Calculated properties

We ran LDA on CsAg2I3 (cesium silver iodide) (space group Immm) and found that its formation energy per atom is -0.89 eV/atom. We ran SOGGA on Ce2O2S (space group P-3m1) and found that its mean atomic volume is 17.4 Å³ per atom. We ran PBEsol on NbCoPtSi2 (niobium cobalt platinum silicide) (space group I-4m2) and found that its mean atomic volume is 13.8 Å³ per atom. When Ga4B2PSb5 (space group P3m1) is calculated with MACE-MPA-0 (machine-learned potential), the Hill shear modulus is 27.99 GPa, the E_Hill is 72.88 GPa, the c11 is 96.41 GPa, the c12 is 38.39 GPa, the c13 is 39.75 GPa and the c33 is 127.5 GPa. When intermetallic CoNi2Cu (space group P4/mmm) is calculated with SevenNet-0 (machine-learned potential), the Hill shear modulus is 54.39 GPa, the E_Hill is 148.3 GPa, the c11 is 293.7 GPa, the c12 is 112.6 GPa, the c13 is 155.0 GPa and the c33 is 204.2 GPa. When Li3TaSe3S (space group Cm) is calculated with r2SCAN, the effective mass of electrons is 1.39 m_e. In the lab, unstrained MgSe (zincblende, F-43m) shows a band gap of 4.0 eV. We ran HSE06 on MgSe (space group P42/mnm) (+2.25% shear strain between [001] and [110]) and found that its theoretical E_gap is 3.63 eV. We ran PBEsol on ScGa2Zr3N6 (scandium gallium zirconium nitride) (space group C2/m) and found that its mean atomic volume is 11.2 Å³ per atom. When Ga4Se3S5 (space group P1) (+2.4% biaxial strain in the (001) plane, other dimensions held) is calculated with mBJ, the theoretical lowest direct band-gap energy E_dir is 1.790 eV. We ran PET-OMat-S (machine-learned potential) on Zr2ZnN (zirconium zinc nitride) (space group Cmcm) and found that its Hill shear modulus is 76.67 GPa, its E_Hill is 191.8 GPa, its Poisson's ratio (Hill) is 0.251, its longitudinal sound speed in the polycrystalline material is 5.778 km/s, its aggregate shear-wave velocity VS is 3.333 km/s and its Debye temperature derived from elastic moduli is 439.5 K. When intermetallic Ta3Mo5 (space group Im-3m) is calculated with r²SCAN+SOC, the DOS within ~0.2 eV of EF is 0.481 states/eV per atom. We ran PBEsol on KNbSe3 (potassium niobium selenide) (space group R-3) and found that its c13 is 9.26 GPa, its c33 is 18.60 GPa, its c44 is 7.19 GPa, its Poisson's ratio (Hill) is 0.295, its longitudinal sound speed in the polycrystalline material is 2.820 km/s and its aggregate shear-wave velocity VS is 1.519 km/s.